Simulation summary

When the reaction N-H* + Hf(NEt2)4 → N-Hf(NEt2)3* + HNEt2 (first ligand exchange) on β-Si3N4(0001) substrate with reactive-site densities of 6.0 NH2/nm² and 6.0 NH/nm² (1.50 nm² cell) is calculated with r2SCAN+rVV10, the d_Hf-N (new bond, final state) is 2.07 Å.